{"formula": "Bi5 O12 Sr3", "sg": "Ia-3d, #230", "xc": "r²SCAN, with independent particles", "k (film, λ = 248 nm)": 0.58, "optical constant n of the film at a wavelength of 248 nm": 2.11}
{"formula": "Sb4 Se1 Te2", "sg": "R-3m, #166", "xc": "r²SCAN+D4, with independent particles", "k (film, λ = 248 nm)": 2.24, "optical constant n of the film at a wavelength of 248 nm": 0.82}
{"formula": "Cl1 Cu3 O8 Se2 Y1", "sg": "Pmmn, #59", "xc": "r²SCAN+U with the gap of HSE06, with independent particles", "k (film, λ = 248 nm)": 0.35, "optical constant n of the film at a wavelength of 248 nm": 2.22}
{"formula": "Bi2 Pt3 Sn1", "sg": "Cmcm, #63", "xc": "r²SCAN, with independent particles", "k (film, λ = 248 nm)": 2.21, "optical constant n of the film at a wavelength of 248 nm": 1.66}
{"formula": "Mg1 N5 Zr4", "sg": "C2/m, #12", "xc": "r²SCAN, with independent particles", "k (film, λ = 248 nm)": 0.84, "optical constant n of the film at a wavelength of 248 nm": 2.59}
{"formula": "Sc3IrO6", "sg": "R-3", "xc": "r²SCAN with the gap of HSE06, with independent particles", "k (film, λ = 248 nm)": 0.29, "optical constant n of the film at a wavelength of 248 nm": 2.49}
{"formula": "ordered Sn0.25Ge0.75Te", "sg": "R3m, #160", "xc": "r²SCAN+rVV10 with the gap of HSE06, with independent particles", "k (film, λ = 248 nm)": 2.27, "optical constant n of the film at a wavelength of 248 nm": 1.01}
{"formula": "Co1 Ga3 Mg2", "sg": "Cmcm, #63", "xc": "r²SCAN, with independent particles", "k (film, λ = 248 nm)": 3.09, "optical constant n of the film at a wavelength of 248 nm": 1.20}
{"formula": "Al2 Cr3 Mn1", "sg": "P4mm, #99", "xc": "r²SCAN, with independent particles", "k (film, λ = 248 nm)": 2.41, "optical constant n of the film at a wavelength of 248 nm": 1.88}
{"formula": "Bi2 K1 O6 Sr1", "sg": "I-42m, #121", "xc": "r²SCAN, with independent particles", "k (film, λ = 248 nm)": 0.89, "optical constant n of the film at a wavelength of 248 nm": 1.99}
{"formula": "Cu1 Ho1 Pb1 Se3", "sg": "Pnma, #62", "xc": "r²SCAN+rVV10 with the gap of HSE06, with independent particles", "k (film, λ = 248 nm)": 2.13, "optical constant n of the film at a wavelength of 248 nm": 2.69}
{"formula": "Ag1 Cu4 Sn1", "sg": "F-43m, #216", "xc": "r²SCAN, with independent particles", "k (film, λ = 248 nm)": 1.96, "optical constant n of the film at a wavelength of 248 nm": 1.41}
{"formula": "rhombohedral Sb2Se3", "xc": "r²SCAN+D4 with the gap of HSE06, with independent particles", "k (film, λ = 248 nm)": 2.61, "optical constant n of the film at a wavelength of 248 nm": 0.89}
{"formula": "Y2FeGaO6", "sg": "P21/c", "xc": "r²SCAN+U with the gap of HSE06, with independent particles", "k (film, λ = 248 nm)": 0.50, "optical constant n of the film at a wavelength of 248 nm": 2.35}
{"formula": "La1 Mn2 O8 Sr3", "sg": "Amm2, #38", "xc": "r²SCAN, with independent particles", "k (film, λ = 248 nm)": 0.87, "optical constant n of the film at a wavelength of 248 nm": 2.22}
{"formula": "Ba2 Np1 O5", "sg": "C2/c, #15", "xc": "r²SCAN with the gap of HSE06, with independent particles", "k (film, λ = 248 nm)": 0.03, "optical constant n of the film at a wavelength of 248 nm": 2.40}
{"formula": "Cu1 Fe2 Ge2", "sg": "Pmma, #51", "xc": "r²SCAN, with independent particles", "k (film, λ = 248 nm)": 2.20, "optical constant n of the film at a wavelength of 248 nm": 2.12}
{"formula": "Cr1 K2 O3", "sg": "Cmc21, #36", "xc": "r²SCAN+U with the gap of HSE06, with independent particles", "k (film, λ = 248 nm)": 0.17, "optical constant n of the film at a wavelength of 248 nm": 1.72}
{"formula": "As6 Ca5 Sn2", "sg": "Pbam, #55", "xc": "r²SCAN with the gap of HSE06, with independent particles", "k (film, λ = 248 nm)": 2.41, "optical constant n of the film at a wavelength of 248 nm": 2.35}
{"formula": "FeAlTiO5", "sg": "Cmc21", "xc": "r²SCAN+U with the gap of HSE06, with independent particles", "k (film, λ = 248 nm)": 0.61, "optical constant n of the film at a wavelength of 248 nm": 2.73}
{"formula": "Ge1 O4 V1", "sg": "Cmmm, #65", "xc": "r²SCAN+U with the gap of HSE06, with independent particles", "k (film, λ = 248 nm)": 1.17, "optical constant n of the film at a wavelength of 248 nm": 2.73}
{"formula": "Cl2 Cu5 O12 Se4", "sg": "P21/c, #14", "xc": "r²SCAN+U with the gap of HSE06, with independent particles", "k (film, λ = 248 nm)": 0.42, "optical constant n of the film at a wavelength of 248 nm": 1.93}
{"formula": "orthorhombic Ca2Si", "sg": "Pnma, #62", "xc": "r²SCAN with the gap of HSE06, with independent particles", "k (film, λ = 248 nm)": 2.05, "optical constant n of the film at a wavelength of 248 nm": 1.19}
{"formula": "Ag1 Hg1 Sb1 Se2", "sg": "P21/m, #11", "xc": "r²SCAN+rVV10 with the gap of HSE06, with independent particles", "k (film, λ = 248 nm)": 1.95, "optical constant n of the film at a wavelength of 248 nm": 1.69}
{"formula": "Mg1 O3 V1", "sg": "Cmcm, #63", "xc": "r²SCAN with the gap of HSE06, with independent particles", "k (film, λ = 248 nm)": 0.18, "optical constant n of the film at a wavelength of 248 nm": 1.82}
{"formula": "O4 Pd1 Sr2", "sg": "I4/mmm, #139", "xc": "r²SCAN, with independent particles", "k (film, λ = 248 nm)": 1.08, "optical constant n of the film at a wavelength of 248 nm": 1.66}
{"formula": "Se1 Sn3 Te2", "sg": "Pnma, #62", "xc": "r²SCAN+rVV10 with the gap of HSE06, with independent particles", "k (film, λ = 248 nm)": 2.73, "optical constant n of the film at a wavelength of 248 nm": 1.49}
{"formula": "Ba3 Fe1 Mo1 O7", "sg": "I4mm, #107", "xc": "r²SCAN+U with the gap of HSE06, with independent particles", "k (film, λ = 248 nm)": 0.97, "optical constant n of the film at a wavelength of 248 nm": 2.05}
{"formula": "Cu1 S8 Sn4", "sg": "F-43m, #216", "xc": "r²SCAN, with independent particles", "k (film, λ = 248 nm)": 1.71, "optical constant n of the film at a wavelength of 248 nm": 3.02}
{"formula": "Sb1 Te1 Y1", "sg": "P4/nmm, #129", "xc": "r²SCAN+rVV10, with independent particles", "k (film, λ = 248 nm)": 2.74, "optical constant n of the film at a wavelength of 248 nm": 2.35}
{"formula": "Cr1 Fe1 O6 Y2", "sg": "P21/c, #14", "xc": "r²SCAN+U with the gap of HSE06, with independent particles", "k (film, λ = 248 nm)": 0.37, "optical constant n of the film at a wavelength of 248 nm": 2.66}
{"formula": "Cr1 Ga1 Se3", "sg": "Pnma, #62", "xc": "r²SCAN with the gap of HSE06, with independent particles", "k (film, λ = 248 nm)": 1.55, "optical constant n of the film at a wavelength of 248 nm": 2.40}